* BaLa2In2S7 (Pbam): r2SCAN band centre from the valence band top (filled shells, In 5s) -6.17 eV, electrons per atom (filled shells, In 5p) 1.6, electrons per atom (filled shells, S 3p) 4.8, band centre from the valence band top (filled shells, S 3p) -1.87 eV
* K₂AuNbSe₄ (Fddd, No. 70): r2SCAN+rVV10 band centre from the valence band top (filled shells, Se 4p) -2.26 eV
* Cs₂UI₅Br (Cm, No. 8): r2SCAN+U band centre from the valence band top (filled shells, I 5p) -1.27 eV, electrons per atom (filled shells, Br 4p) 5.4, band centre from the valence band top (filled shells, Br 4p) -2.05 eV
* Rb₂NaLuBr₆ (Fm-3m, No. 225): r2SCAN+rVV10 band centre from the valence band top (filled shells, Br 4p) -1.23 eV
* CuGe2P3 (Cc): r2SCAN band centre from the valence band top (filled shells, P 3p) -4.33 eV
* YHIBr (R3m, No. 160): r2SCAN+rVV10 band centre from the valence band top (filled shells, Br 4p) -2.57 eV
* RbThTe₂Cl (P2₁/m, No. 11): r2SCAN+rVV10 band centre from the valence band top (filled shells, Te 5s) -9.53 eV, electrons per atom (filled shells, Te 5p) 4.6, band centre from the valence band top (filled shells, Te 5p) -1.11 eV, electrons per atom (filled shells, Cl 3p) 5.4, band centre from the valence band top (filled shells, Cl 3p) -3.23 eV
* RbBaUBr₆ (P-31c, No. 163): r2SCAN+U band centre from the valence band top (filled shells, U 5f) -0.07 eV, electrons per atom (filled shells, Br 4p) 5.6, band centre from the valence band top (filled shells, Br 4p) -3.25 eV
* Ba₅PbS₆ (C2/m, No. 12): r2SCAN+rVV10 band centre from the valence band top (filled shells, S 3p) -0.96 eV
* RbBeUS4 (P21/m): r2SCAN band centre from the valence band top (filled shells, S 3p) -2.38 eV
* RbNa₂UBr₆ (R3, No. 146): r2SCAN+U band centre from the valence band top (filled shells, Br 4p) -3.19 eV
* K₃BiCl₆ (P2₁/c, No. 14): r2SCAN+rVV10 band centre from the valence band top (filled shells, Cl 3p) -1.38 eV
* K₂NaInSb₂ (Cmce, No. 64): r2SCAN+rVV10 band centre from the valence band top (filled shells, Sb 5s) -8.40 eV, electrons per atom (filled shells, Sb 5p) 4.2, band centre from the valence band top (filled shells, Sb 5p) -1.35 eV
* BaLaCuS₃ (Pnma, No. 62): r2SCAN band centre from the valence band top (filled shells, Cu 3d) -1.77 eV, electrons per atom (filled shells, S 3p) 5.0, band centre from the valence band top (filled shells, S 3p) -2.78 eV
* MgHgSn₂P₄ (I-4, No. 82): r2SCAN+rVV10 band centre from the valence band top (filled shells, P 3p) -2.51 eV
* KGdGeS₄ (P2₁, No. 4): r2SCAN+rVV10 band centre from the valence band top (filled shells, Ge 4s) -9.80 eV, electrons per atom (filled shells, Ge 4p) 2.2, electrons per atom (filled shells, S 3p) 4.7, band centre from the valence band top (filled shells, S 3p) -1.80 eV
* AuInSe2 (P42/m): r2SCAN+rVV10 band centre from the valence band top (filled shells, Se 4p) -2.11 eV
* LaAuSe2 (Pbcm): r2SCAN+rVV10 band centre from the valence band top (filled shells, Se 4p) -2.57 eV
* ScTeI (Pmmn, No. 59): r2SCAN+rVV10 band centre from the valence band top (filled shells, I 5p) -2.62 eV
* CsSrPuCl6 (P-31c): r2SCAN+U band centre from the valence band top (filled shells, Cl 3p) -2.65 eV
* LaPoCl (P4/nmm, No. 129): r2SCAN+rVV10 band centre from the valence band top (filled shells, Cl 3p) -4.80 eV
* CsLiPuBr₅ (C2/c, No. 15): r2SCAN+U band centre from the valence band top (filled shells, Br 4p) -1.94 eV
* Rb₂EuCl₅ (Pnma, No. 62): r2SCAN+rVV10 band centre from the valence band top (filled shells, Cl 3p) -1.13 eV
* Tl3Tm2ScS6 (C2/m): r2SCAN band centre from the valence band top (filled shells, S 3p) -2.67 eV